r2SCAN+D3(BJ) run on Al3Ga5Se5S3 (space group #156), ε_[1-100] = +0.75%, uniaxial finished: volume = 23.5 Å³ per atom
HSE06+D3 run on C5FeO5 (space group #15), biaxial ε∥ = -2%, (001) plane finished: calculated band gap = 4.91 eV
LDA run on Pt3Pd2Co3 (space group #156) finished: volume = 13.1 Å³ per atom
WC run on InAuTi6 (space group #200), under an applied pressure of 1.5 GPa finished: calculated band gap = 0.00 eV
HSE06+BSE run on SbN9 (space group #148) finished: binding energy of the lowest direct exciton = 1.436 eV, energy of the lowest bright exciton = 3.279 eV
HSE06 run on RuCo5 (space group Cmmm) (remark: doubtful: it relaxed to a cell whose proportions differ from the given one's by over 8%) finished: density of states within about 0.2 eV of the Fermi level = 0.311 states/eV per atom, spin polarisation near the Fermi level = -36.59 %, largest spin moment on one atom = 2.284 μB
LDA run on Sb2AsTe (space group #10), P2/m atomic arrangement with 67% mixed pairs finished: calculated band gap = 0.00 eV
PET-OMat-S (machine-learned potential) run on ZnNi2Sc3 (space group #123) finished: bulk modulus = 91 GPa
PBEsol+D3(BJ) run on Si3CS8 (space group #5) finished: calculated smallest direct gap = 2.228 eV
HSE06 run on Ge5Si2 (space group R3m) finished: calculated band gap = 1.02 eV
HSE06@PBE run on SrBrCl (space group Cmmm) finished: calculated band gap = 6.04 eV
r2SCAN run on Zn3Au4Zr2 (space group #12) finished: density of states within about 0.2 eV of the Fermi level = 0.410 states/eV per atom